{"formula": "beta-Si₃N₄", "case": "Ge–Mg defect pair (GeSi–MgSi)", "xc": "PBE0", "remark": "the host may rearrange around Ge_Si–Mg_Si(+1)", "trap level E_t − E_v (+/0) [eV]": 0.40}
{"formula": "tetragonal BaMoO₄", "case": "Mo-site Ta (TaMo)", "xc": "r²SCAN with HSE06 band edges", "remark": "further charges may be stable", "trap level E_t − E_v (0/−) [eV]": 1.80, "trap depth E_c − E_t (0/−) [eV]": 3.79}